Computed values

## Cu2O(100) with 5.6 bridging OH per nm² (a model of copper's native oxide) versus methylated amorphous SiO2 (a model of SiOCH), with 2.8 Si-CH3 and 1.4 OH per nm², initial uptake of bis(ethylcyclopentadienyl)ruthenium after the inhibitor bis(dimethylamino)dimethylsilane (100 Pa; a layer with a one-molecule gap in each cell wherever it stays, which leaves SiOCH with none), precursor at 10 Pa
transition-state theory on rev-vdW-DF2//r2SCAN+rVV10 (no better than guessing on published processes) results
remark: this method missed its lab check on sticking probabilities; first steps on ideal surfaces, not a film's selectivity; one patch of a glass that a learned potential made; the limits are for a further step that takes 1 s or no time; the slab may have a lower form; this approach missed its lab check on selectivity; uptake on SiOCH may be too high; uptake on oxidised Cu is rough
lower limit of log10 of the uptake rate on oxidised Cu over that on SiOCH (150 °C): 6.9
upper limit of log10 of the uptake rate on oxidised Cu over that on SiOCH (150 °C): 9.8